DFT results

Au₆Ag₅Ge in C2/m by MACE-MPA-0 (machine-learned potential) -> lowest optical phonon at the zone centre (negative if imaginary) 31.80 cm⁻¹
Ca₂Au₂Al in C2/c by DFT-PBEsol -> lowest optical phonon at the zone centre (negative if imaginary) 49.80 cm⁻¹
Ta₃Mo₄ in I4/mmm by PET-MAD-S 1.6 (machine-learned potential) -> lowest optical phonon at the zone centre (negative if imaginary) 69.32 cm⁻¹
Y5Sc4Rh4 in I4/m by DFT-PBEsol -> lowest optical phonon at the zone centre (negative if imaginary) 41.04 cm⁻¹
YPt₂Ga in P6₃/mmc by DFT-PBEsol -> lowest optical phonon at the zone centre (negative if imaginary) 63.17 cm⁻¹
Ta₅Nb₂ in I4/mmm by SevenNet-l3i5 (machine-learned potential) -> lowest optical phonon at the zone centre (negative if imaginary) 41.50 cm⁻¹
WMo3C4 in Pmn21 by DFT-PBEsol -> lowest optical phonon at the zone centre (negative if imaginary) 140.3 cm⁻¹
YNiAl₂ in Cmmm by MACE-MPA-0 (machine-learned potential) -> lowest optical phonon at the zone centre (negative if imaginary) 89.20 cm⁻¹
Ag5Cu in P-3m1 by SevenNet-0 (machine-learned potential) -> lowest optical phonon at the zone centre (negative if imaginary) 29.33 cm⁻¹
Hf₂Zr₃C₂N₃ in I4/mmm by DFT-PBEsol -> lowest optical phonon at the zone centre (negative if imaginary) 96.80 cm⁻¹
PtNi2Cu3 in P3m1 by DFT-PBEsol -> lowest optical phonon at the zone centre (negative if imaginary) 54.01 cm⁻¹
CdZn₄S₂Te₃ in Cm by DFT-PBEsol -> lowest optical phonon at the zone centre (negative if imaginary) 45.26 cm⁻¹
ScRhCu2 in I4/mmm by PET-OMAD-S (machine-learned potential) -> lowest optical phonon at the zone centre (negative if imaginary) 140.9 cm⁻¹
MgHf₂C in R3m by DFT-PBEsol -> lowest optical phonon at the zone centre (negative if imaginary) 114.4 cm⁻¹
MgCd4Se5 in I-4 by DFT-PBEsol -> lowest optical phonon at the zone centre (negative if imaginary) 46.75 cm⁻¹
YClBr₂ in C2/m by rVV10 -> lowest optical phonon at the zone centre (negative if imaginary) 41.40 cm⁻¹